Simulation summary

## Rh₇Co in I4/mmm, no. 139
r²SCAN-L results
magnetization M: 0.0 Bohr magnetons per atom

## Ag₈In₃Sb in R3m, no. 160
SG4 results
volume: 19 Å3/atom

## Cu₂MoI₆ in R3̄, no. 148
rev-vdW-DF2 results
magnetization M: 0.2 Bohr magnetons per atom

## NiAs-type BaO in P63/mmc, -0.8% biaxial strain in the (11-20) plane
WC results
volume: 20 Å3/atom

## LiTiPtGa in P4̄3m, no. 215
TPSS results
reflectivity R(λ = 589 nm): 52.59 %
real refractive index (589 nm): 3.902
extinction coefficient at 589 nm: 2.982
real refractive index (193 nm): 1.354
extinction coefficient at 193 nm: 2.262

## Cr₂S₃Se in P3m1, no. 156
MN15 results
calculated minimum vertical band gap: 2.167 eV

## CuSbS2 in Pnma, at 3 GPa
r2SCAN results
median energy of optical excitations: 3.359 eV

## Ta₂Ir₅RuGe₄ in I4/mmm, no. 139, +2.4% isotropic strain within the (001) plane
PBEsol results
remark: doubtful
E(ε) − E(0): 21.20 meV/atom

## CdZn5Se4Te2 in P31m, +0.8% biaxial strain in the (0001) plane
GLLB-SC results
direction-averaged hole mass mh (harmonic mean): 0.281 m_e

## Mn₂PbAl in P4/mmm, no. 123
r2SCAN results
density of states within about 0.2 eV of the Fermi energy: 0.688 states/eV per atom
mean Fermi speed: 4.403 10⁵ m/s
near-EF spin polarization: -52.92 %

## Ga₄Al₄Se₇S in P3m1, no. 156, under 1.5 GPa pressure
HSE06+D3 results
a-axis lattice constant: 3.694 angstrom
c lattice constant: 31.70 angstrom
theoretical density: 4.308 g/cm3
mean distance to the closest neighbouring atom: 2.419 angstrom
smallest first-neighbour distance of selenium: 2.420 angstrom
distance from selenium to the furthest atom in its first coordination sphere: 2.439 angstrom

## Zr2Co2Ni in Immm, +0.8% biaxial strain in the (001) plane
PBEsol results
calculated energy gap: 0.0 eV